Simulation summary

am-Al2O3 with a surface OH concentration of 7.2 per nm², surface O atom (bonded to H and 2 Al; donating an H bond to I; 2.4 Å below the adsorbate-free surface's top heavy atom) beside reacted HI (split into I (with no bond to the surface) and H (on O)), adsorbed at an areal density of 0.90/nm² | HSE06 ΔSCF on r²SCAN+rVV10 geometries (remark: its lab check passed, but had no case like this; one small patch, and a learned potential made the glass; the surface is metastable, as it has a lower form; other products may be lower) | BE(O 1s) relative to E_vac of the surface prior to adsorption (single-line experimental calibration) 537.96 eV | O 1s core-level shift with respect to the substrate line 1.97 eV
gaseous ozone (O3), O atom (bonded to O; one of 2 alike), single molecule in vacuum | HSE06 ΔSCF on r²SCAN+rVV10 geometries | O 1s XPS binding energy on the vacuum scale with single-line experimental calibration 541.75 eV | O 1s binding energy shift relative to O bonded to 2 H in gas-phase H2O 1.85 eV
amorphous SiO2 with 4.1 OH per nm², surface O atom (bonded to Si, and to In of the adsorbate; 0.4 Å below the adsorbate-free surface's top heavy atom; one of 2 alike) beside the adsorbed product of the step O-H* + O-InMe2* → (O)2InMe* + CH4 (earlier: InMe3 binds at O-H and loses Me as CH4), coverage 0.69 per nm² | PBEsol ΔSCF on r²SCAN+rVV10 geometries (remark: its lab check passed, but had no case like this; one small patch, and a learned potential made the glass; the surface is metastable, as it has a lower form; the product may have lower forms) | BE(O 1s) relative to E_vac of the surface prior to adsorption (single-line experimental calibration) 536.77 eV | O 1s core-level shift with respect to the substrate line -1.39 eV
Mo(110), with half a layer of O in threefold hollows (2×1), O atom (bonded to Mo, and to 3 Mo of the surface) of intact adsorbed MoO2Cl2, coverage 0.89 per nm² | PBEsol ΔSCF on r²SCAN+rVV10 geometries (remark: its lab check passed, but had no case like this; partly dissociated, with a bond stretched by over 18%) | oxygen 1s electron binding energy below the Fermi level after calibration against a single experimental peak 531.02 eV
hydroxylated (001) face of anatase-phase TiO2 bearing 4.7 terminal OH groups per square nanometer, O atom (in C9H21O3Ti; bonded to C and Ti; accepting an H bond from O; one of 3 alike) of the adsorbed product of the step O-H* + Ti(OiPr)4 → O-Ti(OiPr)3* + iPrOH, adsorbed at an areal density of 0.78/nm² | PBEsol ΔSCF on r²SCAN+rVV10 geometries (remark: its lab check passed, but had no case like this; the real surface's full reconstruction is left out; the product may have lower forms) | BE(O 1s) relative to E_vac of the surface prior to adsorption (single-line experimental calibration) 536.33 eV | O 1s core-level shift with respect to the substrate line 0.64 eV
nitrided SiO2 on Si0.75Ge0.25(110) strained to Si, mean line of the regular O atoms inside the amorphous SiO2 in a stack | HSE06 ΔSCF (remark: one small model of the interface) | oxygen 1s core-electron binding energy (ref. Si0.75Ge0.25 VBM, single-line experimental calibration) 532.25 eV
bare a-InGaZnO4, surface O atom (bonded to Ga and In, and to Si of the adsorbate; 0.1 Å below the adsorbate-free surface's top heavy atom) beside intact adsorbed SiH3(NMe2), adsorbed at an areal density of 0.86/nm² | r²SCAN ΔSCF on r²SCAN+rVV10 geometries (remark: its lab check passed, but had no case like this; one small patch, and a learned potential made the glass; at best metastable, as a reacted form is lower) | BE(O 1s) relative to E_vac of the surface prior to adsorption (single-line experimental calibration) 536.86 eV | O 1s core-level shift with respect to the substrate line 0.83 eV | initial-state component of the O 1s binding energy shift with respect to the substrate line 0.42 eV | final-state contribution to the O 1s core-level shift relative to the substrate peak 0.41 eV
bare InP(110) surface, O atom (bonded to H and C) of intact adsorbed acetic acid, adsorbed at an areal density of 0.68/nm² | HSE06 ΔSCF on r²SCAN+rVV10 geometries (remark: its lab check passed, but had no case like this; less sure, as electrons probably drifted into a level that the hole pulls down) | BE(O 1s) relative to E_vac of the surface prior to adsorption (single-line experimental calibration) 538.78 eV
hydroxylated wurtzite ZnO(0001), with 5.6 bridging OH per nm², surface O atom (bonded to H and 2 Zn; donating an H bond to O; 0.2 Å above the adsorbate-free surface's top heavy atom; one of 2 alike) beside the adsorbed product of the step OH* + MeSO3H → O3SMe* + H2O, coverage 0.92 per nm² | r²SCAN ΔSCF on r²SCAN+rVV10 geometries (remark: its lab check passed, but had no case like this; the slab has an unscreened polarization field; the slab's own field lowers the top's lines by roughly 0.2 eV against the substrate's; the product may have lower forms) | BE(O 1s) relative to E_vac of the surface prior to adsorption (single-line experimental calibration) 533.86 eV | O 1s core-level shift with respect to the substrate line 0.58 eV | initial-state component of the O 1s binding energy shift with respect to the substrate line -0.43 eV
monoclinic ZrO2(010) between TiN(001) electrodes with 5.5 more O per nm², O atom (bonded to 1 Ti at 1.91 Å and 2 Zr at 2.07 to 2.14 Å; bonded to the added Ti; 4.3 Å into the monoclinic ZrO2(010) from the electrode's outer plane) at Ti on Zr's site (3.0 Å into the monoclinic ZrO2(010) from the electrode's outer plane) in a stack | LAK ΔSCF on r²SCAN geometries (remark: atoms' shifts narrowly missed their lab check; one small model of the interface; the oxide's binding energies are probably too high) | O 1s CEBE (zero at EF, scale calibrated to one measured line) 530.08 eV
TiN(001)/m-HfO2(010)/TiN(001) stack with 3.7 extra O atoms per nm², added O atom (bonded to 5 Ti at 2.10 to 2.24 Å; in the electrode's outer plane) at O on N's site (in the electrode's outer plane) in a stack | PBEsol ΔSCF on r²SCAN geometries (remark: atoms' shifts narrowly missed their lab check; one small model of the interface; the oxide's binding energies are probably too high) | O 1s CEBE (zero at EF, scale calibrated to one measured line) 530.70 eV
Ir(111)-(2×2) with 0.25 ML of O in fcc sites, surface O atom (bonded to Ir, and to Hf of the adsorbate; 0.8 Å above the adsorbate-free surface's top heavy atom) beside intact adsorbed HfI4, adsorbed at an areal density of 0.98/nm² | RPBE ΔSCF on r²SCAN+rVV10 geometries (remark: its lab check passed, but had no case like this; partly dissociated, with a bond stretched by over 18%; at best metastable, as a reacted form is lower; a bond of the surface opens) | oxygen 1s electron binding energy below the Fermi level after calibration against a single experimental peak 529.24 eV
hydroxyl-terminated MgO(111) with 13.1 bridging OH groups per square nanometer, surface O atom (bonded to H and 3 Mg, and to Mg of the adsorbate; 0.1 Å above the adsorbate-free surface's top heavy atom; one of 2 alike) beside the adsorbed product of the step O-H* + MgCp2 → O-Mg(C5H5)* + CpH, adsorbed at an areal density of 1.09/nm² | HSE06 ΔSCF on r²SCAN+rVV10 geometries (remark: its lab check passed, but had no case like this; the product may have lower forms) | BE(O 1s) relative to E_vac of the surface prior to adsorption (single-line experimental calibration) 534.53 eV | O 1s core-level shift with respect to the substrate line 2.44 eV
monoclinic HfO2(-111) hydroxylated to 2.3 bridged and 2.3 terminal OH groups/nm², O atom (in ClOS; bonded to S, and to Hf of the surface) of reacted SOCl2 (split into ClOS (on Hf and O) and Cl (on Hf)), adsorbed at an areal density of 0.76/nm² | HSE06 ΔSCF on r²SCAN+rVV10 geometries (remark: its lab check passed, but had no case like this; other products may be lower) | BE(O 1s) relative to E_vac of the surface prior to adsorption (single-line experimental calibration) 537.89 eV | O 1s core-level shift with respect to the substrate line 2.70 eV
hydroxylated hexagonal La2O3(0001), with 10.0 OH per nm², surface O atom (bonded to H and 3 La; 0.2 Å below the adsorbate-free surface's top heavy atom) beside the adsorbed product of the step O-H* + MoO2Cl2 → O-MoO2Cl* + HCl, coverage 0.83 per nm² | r²SCAN ΔSCF on r²SCAN+rVV10 geometries (remark: its lab check passed, but had no case like this; one of several forms of this termination; the surface is metastable, as it has a lower form; the product may have lower forms; a little less sure, as it converged slowly) | BE(O 1s) relative to E_vac of the surface prior to adsorption (single-line experimental calibration) 534.34 eV
uncovered (0001) face of cobalt, O atom (in Cl2MoO; bonded to Mo, and to 2 Co of the surface) of the adsorbed product of the step MoO2Cl2 → MoOCl2* + O*, adsorbed at an areal density of 1.19/nm² | PBEsol ΔSCF on r²SCAN+rVV10 geometries (remark: its lab check passed, but had no case like this; the product may have lower forms) | oxygen 1s electron binding energy below the Fermi level after calibration against a single experimental peak 530.89 eV